First-principles data

r2SCAN+rVV10 run on FeCu2Al4 [I4/mmm], (101) surface, 11.5 Å film finished: surface energy σ = 1.84 J/m2
PBEsol run on Nb6RuAu [Pm-3], Li at the Au position, 1 in 4 finished: substitution energy E_sub = 1.97 eV
r2SCAN run on BaSrCa4O6 [C2/m] finished: crystal density = 4.274 g/cc, mean nearest-neighbour distance = 2.444 angstrom, a-axis length = 18.43 angstrom, lattice constant b = 3.519 angstrom, unit cell dimension c = 6.110 angstrom, conventional-cell β = 109.3 deg
PBEsol+D3 run on NaAuC2(110) slab [P4/mmm], 13.1 Å film finished: calculated smallest valence-to-conduction band gap at the same k-point = 1.573 eV
MACE-MPA-0 (machine-learned potential) run on Ta4W4Mo3 [C2/m] finished: heat of formation = -0.09 eV/atom
PBEsol run on Mo4GaSe8 [F-43m], Zn at the Ga position, 1 in 4 finished: average DOS within approximately ±0.4 eV of the Fermi level = 0.542 states/eV per atom, spin polarization around the Fermi energy = -10.05 %, total magnetization of the cell = 4.276 μB, maximum site-projected spin moment = 0.207 μB
PBEsol run on CaLaFe2O6 [R32], neutral Fe vacancy, 40-atom cell, from the pure elements finished: formation energy E_f = 3.01 eV
vdW-DF-cx run on barium monosilicide (BaSi) [Pnma] finished: calculated band-gap energy = 0.00 eV
BEEF-vdW run on YRe4Si2 [P42/mnm], Pb substituting for Si, 1 in 8 (remark: doubtful: it includes the strain energy of another functional's geometry) finished: substitution energy E_sub = 4.23 eV
HSE06 run on ordered Mg0.4Cd0.4Zn0.2S [Cm], Cu at the Zn position, 1 in 5 finished: a-axis length = 13.38 angstrom, lattice constant b = 4.044 angstrom, unit cell dimension c = 9.872 angstrom, mean dopant–neighbour distance over the 4 closest atoms = 2.339 angstrom, atomic volume change ΔΩ/Ω0 = -0.310 %
PBEsol run on NiBi [Cmcm], (100) surface, 3.7 Å film (remark: doubtful) finished: average DOS within approximately ±0.2 eV of the Fermi level = 0.754 states/eV per atom
r2SCAN+rVV10 run on ZrCoSi [P4/nmm], (100) surface, 5.6 Å film finished: average DOS within approximately ±0.2 eV of the Fermi level = 0.795 states/eV per atom
LDA run on cubic STO finished: calculated max. energy gap near EF = 1.784 eV, calculated energy gap between occupied and unoccupied states = 1.784 eV; vs lab value: band gap 3.2 eV (bulk)
PBEsol run on Nb2RuAl3, (10-10) slab, about 13 Å thick (on the ordered crystal's own axes), with Si for the outermost Al finished: mean nearest-neighbour distance = 2.590 angstrom, thickness t measured between outermost atomic centres = 11.82 angstrom, distance from a substituent to the closest unsubstituted atom of the slab = 2.372 angstrom
PBEsol run on Sc3IrO6 [R-3], neutral Ir vacancy (site 1 of 2), 40-atom cell finished: maximum site-projected spin moment = 0.543 μB
HSE06 run on ordered Sc0.625Ga0.375N [P2/m], In at the Ga position (site 2 of 2), 1 in 6 finished: calculated max. energy gap near EF = 2.296 eV, calculated energy gap between occupied and unoccupied states = 2.296 eV
rev-vdW-DF2 run on La2Ru2Al [Immm] finished: average DOS within approximately ±0.2 eV of the Fermi level = 0.635 states/eV per atom
HSE12s run on BiSb2GaTe6 [P1], sheet, 2 layers finished: calculated smallest valence-to-conduction band gap at the same k-point = 1.011 eV
HSE06 run on La3RhPt2In3(10-10) slab [P-62m], 19.9 Å film finished: average DOS within approximately ±0.2 eV of the Fermi level = 0.555 states/eV per atom
PBEsol run on potassium plumbate (K2PbO3) [Cmc2_1], Sc at the Pb position, 1 in 6 finished: substitution energy E_sub = -4.48 eV
PBEsol run on MgLa2Ni4Sb3 [P-4m2], neutral Sb vacancy (4-fold site), 30-atom cell finished: average DOS within approximately ±0.4 eV of the Fermi level = 0.725 states/eV per atom
HSE12s run on Ba2AuCu(110) slab [Fm-3m], 11.0 Å film (remark: doubtful: it includes the strain energy of another functional's geometry) finished: surface energy σ = 0.41 J/m2
PBEsol run on NiAs-type AuSn, Mg at the Sn position, 1 in 16 finished: average DOS within approximately ±0.4 eV of the Fermi level = 0.323 states/eV per atom
r2SCAN+SOC run on TaTi15N8 [Imm2] finished: average DOS within approximately ±0.4 eV of the Fermi level = 0.459 states/eV per atom